Computed values

Formula & Space group & Functional & Result \\
\hline
Ba5Sr2Ca5 intermetallic & C2/m, #12 & r²SCAN & occupation n_5p per Ba atom 6.0; mean energy of the filled barium 5p states measured from the Fermi level -14.60 eV \\
Ni4AlGe3 (nickel aluminum germanide) & Cm, #8 & r²SCAN & bulk modulus B 155 GPa \\